{"compound": "Ba2AuScO4", "space_group": "P4/mmm", "method": "r2SCAN", "distance to the next valence band [eV]": 0.00}
{"compound": "PtRb₂S₂", "space_group": "Immm, orthorhombic", "method": "r²SCAN+rVV10", "hole mass (along a) [m_e]": 0.75, "hole mass (along b) [m_e]": 1.3, "hole mass (along c) [m_e]": 8.8}
{"compound": "SnZnEu", "space_group": "Pnma, orthorhombic", "method": "r2SCAN", "volume [Å³/atom]": 24.8}
{"compound": "Zn₂NiMgLa", "space_group": "Imm2, orthorhombic", "method": "r2SCAN", "quadrupole coupling size (Mg) [MHz]": 3.94, "highest NQR line (Mg) [MHz]": 1.18, "field gradient Vzz (Ni) [×10²¹ V/m²]": -5.39, "field gradient's asymmetry (Ni)": 0.56, "quadrupole coupling size (Ni) [MHz]": 21.1, "highest NQR line (Ni) [MHz]": 11.1}
{"compound": "C₂₆H₂₆F₂O₂Ti", "space_group": "C2, monoclinic", "method": "r²SCAN+rVV10", "electron mass (along c) [m_e]": 17}
{"compound": "TiHfSi₂", "space_group": "Pmn2₁, orthorhombic", "method": "r2SCAN", "colour CIELAB (L*)": 75, "colour CIELAB (a*)": 0.00, "colour CIELAB (b*)": 4, "colour CIELAB (C*)": 4}
{"compound": "Zr4Al3C6", "space_group": "P63/mmc", "method": "r2SCAN", "reflectance (450 nm) [%]": 38, "reflectance (550 nm) [%]": 41, "reflectance (633 nm) [%]": 33, "reflectance (650 nm) [%]": 31}
{"compound": "InAuNi₂", "space_group": "I4̄m2, tetragonal", "method": "r2SCAN", "colour CIELAB (L*)": 77, "colour CIELAB (a*)": 3, "colour CIELAB (b*)": 6, "colour CIELAB (C*)": 7}